Calculated properties

Within r²SCAN, cleavage along the (100) plane of cubic Si (silicon) (#227) (cut between atomic planes 1.36 Å apart) (remark: on a k-mesh that may miss the band edges) is found to have a theoretical electronic band gap (cleaved without relaxation, surfaces far apart) of 0.00 eV.
Within r2SCAN-D4//PBE0-D3(BJ), the gas-phase reaction PH2(SiMe3) → PH2 + SiMe3 is found to have a bond dissociation enthalpy, ΔH_298 of 296.0 kJ/mol.
Within r2SCAN + spin-orbit coupling, cubic LiPt₇ (#225) (r2SCAN structure) is found to have a product of bulk resistivity and electron mean free path, ρ₀λ, for constant mean free path of 6.28 ×10⁻¹⁶ Ω m².
Within transition-state theory on r2SCAN+rVV10, the reaction PH3(g) → PH2* + H* (dissociative adsorption) at two bonded surface atoms (bare Ge and bare Ge) on otherwise H-terminated Si(110) (1.25 nm² cell) (remark: this method missed its lab check on barriers) is found to have a common logarithm of the barrier-crossing frequency per free site, in s⁻¹, from the gas at 1 Torr and 400 °C of 2.9, a common logarithm of the barrier-crossing frequency per free site, in s⁻¹, from the gas at 1 Torr and 600 °C of 2.8, a common logarithm of the barrier-crossing frequency per free site, in s⁻¹, from the gas at 1 Torr and 800 °C of 2.7, a common logarithm of the barrier-crossing frequency per free site, in s⁻¹, from the gas at 1 Torr and 1000 °C of 2.7, a log10[k(400 °C)/s⁻¹], starting from the adsorbed state of 7.3 and a log10[k(600 °C)/s⁻¹], starting from the adsorbed state of 8.4.
gaseous MoCl4(OH) (name: tetrachloro(hydroxo)molybdenum) was studied in ωB97X-D3(BJ), where its q_Hirshfeld(Mo) equals 0.74 e, its least positive chlorine partial atomic charge (Hirshfeld) equals -0.24 e, its highest net charge on an individual chlorine atom from Hirshfeld population analysis equals -0.12 e, its net Hirshfeld charge of the hydroxide ligand equals -0.08 e, its spin population (Hirshfeld) of the molybdenum atom equals 0.78 and its lowest integrated spin density on a single Cl atom (Hirshfeld partitioning) equals 0.05.
Within HSE, a pair made of a substitutional Ge impurity at the Si site and a N monovacancy in beta-silicon nitride (on the N site with 3 Si neighbours at a mean 1.73 Å, net spin 0 μB at charge +1 and 1 μB at charge 0, in a metastable form at charge +1) (remark: such energies were too low in their lab check) is found to have a classical (Franck-Condon) emission energy for radiative electron capture at charge +1 of 2.15 eV, a vertical excitation energy from the defect level to the CBM, initial charge state 0 of 4.17 eV, a vertical emission energy for radiative hole capture at charge state 0 of 1.59 eV and a vertical optical ionization energy, hole to the valence band, initial charge state +1 of 3.61 eV.
Within transition-state theory on PBEsol with r2SCAN+rVV10's prefactor, a single ruthenium adatom at the B-type step edge, with its triangular microfacet, on copper (111) (remark: the same calculation in r2SCAN+rVV10 missed its lab check on barriers; the adatom is metastable, as it's lower once it enters or rearranges the surface; only a scale, as the barrier is under 3 kT) is found to have an intralayer hop rate per path on the terrace, 25 °C of 2e+11 s⁻¹, an intralayer hop rate per path on the terrace, 100 °C of 2.9e+11 s⁻¹, an intralayer hop rate per path on the terrace, 250 °C of 4.5e+11 s⁻¹ and an intralayer hop rate per path on the terrace, 400 °C of 5.8e+11 s⁻¹.
The reaction B-O + H2 → B-H + H-O of one molecule with one B-O bond in BPSG oxide with atomic ratios B/Si = 3/14 and P/Si = 2/14 (simulation cell Si₂₈B₆P₄O₇₅) (at one 1.37 Å bond picked as typical, with the attacked B bonded to 3 O, and the leaving O to 1 B and 1 Si at an angle of 138° to the bond, at the transition state) was studied in r2SCAN+rVV10 (remark: the glass is a bond-switching model), where its imaginary frequency ωi of the unstable mode in an otherwise rigid glass equals 1316 cm⁻¹, its d(B–O) between the attacked and leaving atoms equals 1.62 Å, its distance of the molecule's attacking hydrogen atom from the attacked boron atom equals 1.37 Å, its distance between the molecule's attacking and transferred hydrogen atoms equals 1.09 Å and its interatomic distance between the departing O and the migrating H equals 1.18 Å.
A self-supporting film (orientation (100), thickness 1.02 nm) of cubic Al₃Sc (scandium trialuminide) (#221) (5 atomic layers, both faces Al-terminated, with 6 F atoms/nm² adsorbed in an ordered layer on the top face, 300 K, current along [010]) was studied in RPBE on rescaled r2SCAN geometries (remark: not checked against measurements), where its G_ball/W equals 5.64 G₀/nm, its ballistic conductance normalised to cross-sectional area equals 0.422 ×10¹⁵ S/m², its ballistic conductance per unit area relative to bulk equals 0.736, its conductivity normalised by its bulk value at the same constant τ equals 0.487 and its ballistic conductance ratio G/G_clean (same crystallographic direction) equals 0.784.
Within transition-state theory on optB88-vdW//r2SCAN+rVV10, tricarbonyl(1,3-cyclohexadiene)ruthenium adsorbed on a full inhibitor layer of acetic acid (bound by AcOH + OH* → C2H3O2* + H2O; 3.4 per nm²), less one molecule per cell, on amorphous SiO2 with 4.1 OH per nm² (1.45 nm² cell, gas at 10 Pa) (remark: not checked against measurements; one patch of a glass that a learned potential made; the slab has a lower form; with estimated vibrations) is found to have a log10 of the equilibrium fractional coverage by the intact molecule at 250 °C, ignoring reactions of -6.7.
Within r2SCAN+rVV10, a freestanding (101)-oriented tetragonal ZrO₂ (P42/nmc) thin film with a thickness of 2 cation layers (indexed on a 3.6 × 3.6 × 5.2 Å cell, with 4 × (O replaced by 2 F) on each face per 45 Å² cell) (remark: not checked against measurements) is found to have an energy of the parent bulk crystal relative to the bulk monoclinic (P21/c) phase of 60.9 meV per cation.
Within r2SCAN on HSE06 geometries, a pair made of a substitutional Al impurity at the Hf site and an O monovacancy in monoclinic hafnium oxide (charge 0, spin 1/2, on the O site with 3 Hf at a mean 2.08 Å, about C1 symmetry, nucleus: Hf with 6 O at 2.03 to 2.25 Å, 3.41 Å from the atom with the most spin) (remark: hardly checked against measurements for such a metal; the orbital term is left out, and may be large; the isotropic part lacks core polarization) is found to have an isotropic hyperfine coupling constant of ¹⁷⁷Hf of 118 MHz and a dipolar ¹⁷⁷Hf hyperfine coupling constant T (A∥ = a_iso + 2T) of 9.27 MHz.
Within r2SCAN+rVV10//rev-vdW-DF2, a single H atom bound to the Si-terminated tetragonal MoSi₂(112) slab already carrying 4.8 Cl adatoms per nm² (1.24 nm² cell) (remark: the same calculation in rev-vdW-DF2 missed its lab check on clean surfaces) is found to have a formation energy relative to H₂(g) of -0.32 eV and a shift in adsorption energy vs. the clean surface (positive if weaker) of 0.31 eV.
Within GGA-PBEsol, N interstitial at the 60° 1/2⟨110⟩ dislocation in cubic Ir (iridium) (#225) (Burgers vector 1/2⟨110⟩, line along ⟨110⟩, glide plane (111), one defect per 8.1 Å of line) is found to have a nearest-neighbor distance of N in the bulk of 1.89 Å and a Lowdin charge of N, bulk of -0.59 e.
An ordered monolayer of the thiol C6H6S (R-SH → RS* + ½ H2, R = phenyl) on clean Ag(111) single-crystal surface (3.47 molecules per nm², 1 per cell) was studied in optB88-vdW on rev-vdW-DF2 geometries (remark: this kind of calculation missed its lab check; without the metal adatoms that real thiolates bind; such changes were mostly too negative; noisy by about 0.05 eV), where its work function change upon coating equals -0.34 eV.
Within PBEsol (partly with r2SCAN force constants) + T-matrix and Boltzmann transport, Ni on C's site in 4H-SiC (P63mc) (4H polytype, quasi-cubic (k) C site, neutral, 1e20 defects/cm³, averaged over directions) (remark: the same calculation in r2SCAN missed its lab check; from a small supercell, whose images affect the defect strongly) is found to have a lattice thermal conductivity κL at 200 K of 162 W/(m·K), a lattice thermal conductivity κL at 400 K of 89.2 W/(m·K) and a lattice thermal conductivity κL at 600 K of 65.6 W/(m·K).
Within HSE06 on r2SCAN geometries, a Ga atom (neighbours O at 1.84, 1.85, 1.86 and 1.88 Å; nearest metal Ga at 3.10 Å; 4.0 Å from the defect) at an O vacancy (charge +1; the missing O was bonded to 3 Ga; nearest metals Ga at 1.7 Å, Ga at 1.9 Å, Ga at 2.0 Å, Ga at 3.1 Å and Ga at 3.4 Å) in amorphous Ga2O3 (remark: a learned potential made the glass; this form is never the stable one in HSE06) is found to have a s-projected atomic spin population (PAW sphere) of 0.006 electrons, a p component of the local spin magnetization in the PAW sphere of 0.005 electrons and a spin-up minus spin-down d occupation in the atom's PAW sphere of 0.000 electrons.
A Ga atom (neighbours O at 1.83, 1.84 and 1.86 Å; nearest metal In at 2.94 Å; 1.67 Å from the defect) with the most spin in its sphere at an O vacancy (charge +1; the missing O was bonded to 2 In, 1 Ga and 1 Zn; nearest metals Ga at 1.7 Å, Zn at 2.0 Å, In at 2.5 Å, In at 2.9 Å and Ga at 3.2 Å) in amorphous InGaZnO4 of low density (5.53 g/cm³) was studied in HSE06 on r2SCAN geometries (remark: not checked against measurements; a learned potential made the glass; this method's Ga and In couplings were 30 to 70% too small in two measured radicals; the isotropic part lacks core polarization; this form is never the stable one in HSE06), where its ⁶⁹Ga Fermi-contact hyperfine constant equals 1408 MHz, its ⁶⁹Ga hyperfine tensor eigenvalue closest to zero equals 1346 MHz, its intermediate-magnitude principal value of the ⁶⁹Ga hyperfine tensor equals 1350 MHz and its largest-magnitude principal value of the ⁶⁹Ga hyperfine tensor equals 1528 MHz.
An O atom (bonded to 3 In and 1 Zn; 2.59 Å from the defect) at interstitial H (charge -1; as a hydroxyl; nearest metals Ga at 2.3 Å, In at 2.4 Å, Zn at 2.7 Å, In at 2.7 Å and Zn at 2.8 Å) in amorphous In-Ga-Zn oxide (In:Ga:Zn = 2:1:2) was studied in HSE06 on r2SCAN geometries (remark: such values missed their lab check; a learned potential made the glass; it may ionize in a larger cell; metals trap two of the electrons, and in HSE06 such forms are almost never as stable as charge +1), where its C_Q(¹⁷O) equals 2.31 MHz.
Within r2SCAN with half a core hole, an O atom (neighbours Ga at 1.87 Å (which has 4 O), Zn at 1.96 Å (4 O), Zn at 1.99 Å (4 O), Zn at 2.12 Å (4 O); 3.94 Å from the defect) at an O vacancy (charge +2; the missing O was bonded to 2 In and 2 Zn; nearest metals In at 2.0 Å, Zn at 2.4 Å, In at 2.5 Å, Zn at 3.2 Å and Zn at 3.3 Å) in amorphous multicomponent oxide with In, Ga and Zn cations in a mole ratio of 1:1:2 (1 eV broadening, energy scale calibrated to ZnO's measured peak) (remark: such values missed their lab check; a learned potential made the glass; includes a lasting rearrangement of the glass) is found to have a X-ray absorption onset E_onset at the O K edge (0.25 Mb criterion) of 532.64 eV, an E_centroid (O K-edge XAS, 528–548 eV) of 538.73 eV and an O K-edge XAS peak position (only peak) of 537.2 eV.
The reaction HfCp(NMe2)3 → Hf(C5H5)(NMe2)2* + NMe2* (HfCp(NMe2)3 = (cyclopentadienyl)tris(dimethylamido)hafnium) at a full inhibitor layer of thiophene (bound by thiophene → C4H4S*; 2.5 per nm²) on bare Ru(0001) (1.57 nm² cell, gas at 10 Pa) was studied in transition-state theory on optB88-vdW//r2SCAN+rVV10 (remark: not checked against measurements; with estimated vibrations), where its base-10 logarithm of the unimolecular rate constant from the adsorbed state in s⁻¹ at 250 °C equals -13.6.
Within r²SCAN, the Σ11 (113) twin boundary in B20 CoSi (remark: not checked against measurements) is found to have a grain boundary energy of 1.217 J m⁻² and a Vxs/A of 0.24 Å.
the gas-phase reaction SnMe(OH)3 → Sn(OH)3 + Me was studied in ωB97M-V//PBE0-D3(BJ), where its bond dissociation enthalpy, ΔH_298 equals 289.5 kJ/mol, its reaction Gibbs free energy at 298 K and 1 bar equals 241 kJ/mol, its reaction Gibbs free energy at 500 K and 1 bar equals 208 kJ/mol and its reaction Gibbs free energy at 700 K and 1 bar equals 175 kJ/mol.
an adlayer of atomic F on Mo(111) (1.2 nm² cell) was studied in optB88-vdW//rev-vdW-DF2, where its mean formation energy per adsorbate at 0.8 per nm², against F₂(g) equals -4.25 eV, its mean formation energy per adsorbate at 2.5 per nm², against F₂(g) equals -4.29 eV, its mean formation energy per adsorbate at 5.8 per nm², against F₂(g) equals -4.32 eV, its mean formation energy per adsorbate at 8.3 per nm², against F₂(g) equals -4.23 eV, its mean formation energy per adsorbate at 11.6 per nm², against F₂(g) equals -3.96 eV and its mean formation energy per adsorbate at 14.1 per nm², against F₂(g) equals -3.78 eV.